DFT results

substitutional P on the W site in amorphous Ta40W35Si25, averaged over the different sites
functional: RPBE on r2SCAN geometries
remark: not checked against measurements; a learned potential made the glass; only 2 sites gave a value
substitution energy with bulk P and bulk W as reference states: -0.39 eV

substitutional H on the Si site 4.6 Å below the Si/Ti-terminated C54-TiSi2(131) surface, axes a < b < c, H sits at the side of the vacancy, whose formation is included
functional: r2SCAN+rVV10 on rescaled rev-vdW-DF2 geometries
remark: the same calculation in rev-vdW-DF2 missed its lab check on pure metals
energy to substitute H for Si, with H from ½ H2(g) and Si returned to Si(s): 2.18 eV

Ti5Si3(0001) slab with one Ge atom substituted at the Ti site 3.8 Å below its Si/Ti-terminated surface
functional: RPBE on rescaled rev-vdW-DF2 geometries
remark: the same calculation in rev-vdW-DF2 missed its lab check on pure metals
E_f(Ge_Ti) with respect to solid Ge and Ti: 2.04 eV

Ag substituted for one Ti atom 0.2 Å below the TiN(100) surface, Ag moves off-site on relaxation
functional: r2SCAN+rVV10 on rescaled rev-vdW-DF2 geometries
remark: the same calculation in rev-vdW-DF2 missed its lab check on pure metals
E_f(Ag_Ti) with respect to solid Ag and Ti: 4.65 eV
energy of the impurity at this site relative to the same kind of site 4.2 Å deep (negative means more stable here): -2.15 eV

Ir in place of one Si atom in the top plane of the Si-terminated hexagonal MoSi2(10-11) surface
functional: RPBE on rescaled rev-vdW-DF2 geometries
remark: the same calculation in rev-vdW-DF2 missed its lab check on pure metals; metastable, as a structure with a displaced host atom lies lower
E_f(Ir_Si) with respect to solid Ir and Si: 1.23 eV
energy of the impurity at this site relative to the same kind of site 4.5 Å deep (negative means more stable here): -0.48 eV

Mg in place of one Sc atom 2.6 Å below the Sc-terminated ScSi(010) surface, axes c < a < b
functional: RPBE on rescaled rev-vdW-DF2 geometries
remark: the same calculation in rev-vdW-DF2 missed its lab check on pure metals; run without spin, though it may be magnetic
E_f(Mg_Sc) with respect to solid Mg and Sc: 1.67 eV

Ta in place of one Ru atom 0.3 Å below the Ru(10-11) surface
functional: r2SCAN+rVV10 on rescaled rev-vdW-DF2 geometries
remark: the same calculation in rev-vdW-DF2 missed its lab check on pure metals
E_f(Ta_Ru) with respect to solid Ta and Ru: -0.83 eV
energy of the impurity at this site relative to the same kind of site 4.4 Å deep (negative means more stable here): -0.04 eV

CoAl(110) slab with one Rh atom substituted at the Co site 0.2 Å below its Al/Co-terminated surface
functional: r2SCAN+rVV10 on rescaled rev-vdW-DF2 geometries
remark: the same calculation in rev-vdW-DF2 missed its lab check on pure metals; the slab may have a lower magnetic state
E_f(Rh_Co) vs. solid Rh and FM bulk Co: -1.42 eV
energy of the impurity at this site relative to the same kind of site 4.1 Å deep (negative means more stable here): -0.43 eV

Rh_Ta in Ta(110) (site depth 2.2 Å)
functional: BEEF-vdW on rescaled rev-vdW-DF2 geometries
remark: the same calculation in rev-vdW-DF2 missed its lab check on pure metals
E_f(Rh_Ta) with respect to solid Rh and Ta: -0.84 eV
energy of the impurity at this site relative to the same kind of site 4.6 Å deep (negative means more stable here): 0.46 eV

H substituted for a single top-layer atom at the (100) face of ferromagnetic Ni, H relaxed to one side of the vacancy, including the energy of vacancy formation
functional: rev-vdW-DF2
remark: this method missed its lab check on pure metals
E_f(H_Ni) with μ_H = ½ E(H2, g) and μ_Ni from ferromagnetic bulk Ni: 0.13 eV
energy of the impurity at this site relative to the same kind of site 5.2 Å deep (negative means more stable here): -1.21 eV

rhodium substituting for a single nickel atom 0.7 Å beneath the nickel-terminated (100) surface of delta-Ni2Si, indices refer to a cell with b < a < c
functional: BEEF-vdW on rescaled rev-vdW-DF2 geometries
remark: the same calculation in rev-vdW-DF2 missed its lab check on pure metals; the clean slab may be magnetic
E_f(Rh_Ni) vs. solid Rh and FM bulk Ni: -0.21 eV

substitutional Li on the Ru site in amorphous Ru37Ta37N26, averaged over the different sites
functional: RPBE on r2SCAN geometries
remark: not checked against measurements; a learned potential made the glass; only 2 sites gave a value
substitution energy with bulk Li and bulk Ru as reference states: 0.48 eV

Mg in place of one Mo atom in the top plane of the Mo(111) surface
functional: RPBE on rescaled rev-vdW-DF2 geometries
remark: the same calculation in rev-vdW-DF2 missed its lab check on pure metals
E_f(Mg_Mo) with respect to solid Mg and Mo: -0.79 eV
energy of the impurity at this site relative to the same kind of site 5.2 Å deep (negative means more stable here): -2.09 eV

one scandium atom incorporated on the nickel sublattice of NiSi at 0.1 Å below the Ni/Si-terminated (010) face, lattice parameters b < a < c, Sc moves off the lattice site on relaxation
functional: BEEF-vdW on rescaled rev-vdW-DF2 geometries
remark: the same calculation in rev-vdW-DF2 missed its lab check on pure metals; metastable, as a structure with a displaced host atom lies lower
E_f(Sc_Ni) vs. solid Sc and FM bulk Ni: -0.67 eV
energy of the impurity at this site relative to the same kind of site 5.0 Å deep (negative means more stable here): -2.51 eV

one Hf atom filling a single Si vacancy in the top atomic layer of the Si-terminated (021) facet of ZrSi2, lattice constants c < a < b
functional: RPBE on rescaled rev-vdW-DF2 geometries
remark: the same calculation in rev-vdW-DF2 missed its lab check on pure metals
E_f(Hf_Si) with respect to solid Hf and Si: 1.85 eV
energy of the impurity at this site relative to the same kind of site 5.6 Å deep (negative means more stable here): 0.27 eV

single P_Si defect in the first atomic layer of TiSi(210) (Si/Ti termination), setting with a > c > b
functional: RPBE on rescaled rev-vdW-DF2 geometries
remark: the same calculation in rev-vdW-DF2 missed its lab check on pure metals
substitutional impurity formation energy (μ_P set by gaseous PH3 minus 3/2 H2, μ_Si by bulk solid Si): -1.03 eV
energy of the impurity at this site relative to the same kind of site 5.0 Å deep (negative means more stable here): -0.74 eV

As in place of one Si atom 3.8 Å below the Co/Si-terminated CoSi2(110) surface
functional: rev-vdW-DF2
remark: this method missed its lab check on pure metals
substitutional impurity formation energy (μ_As set by gaseous AsH3 minus 3/2 H2, μ_Si by bulk solid Si): -0.01 eV

one zirconium atom incorporated on the aluminum sublattice of RuAl at 2.1 Å below the Al/Ru-terminated (110) face
functional: rev-vdW-DF2
remark: this method missed its lab check on pure metals
E_f(Zr_Al) with respect to solid Zr and Al: -0.19 eV
energy of the impurity at this site relative to the same kind of site 4.2 Å deep (negative means more stable here): -0.10 eV

Zr in place of one Ta atom 3.7 Å below the N-terminated ε-TaN(10-11) surface
functional: BEEF-vdW on rescaled rev-vdW-DF2 geometries
remark: the same calculation in rev-vdW-DF2 missed its lab check on pure metals
E_f(Zr_Ta) with respect to solid Zr and Ta: -1.12 eV

substitutional Pd at a lattice site 4.5 Å below the stepped Rh(211) surface
functional: BEEF-vdW on rescaled rev-vdW-DF2 geometries
remark: the same calculation in rev-vdW-DF2 missed its lab check on pure metals
E_f(Pd_Rh) with respect to solid Pd and Rh: 0.32 eV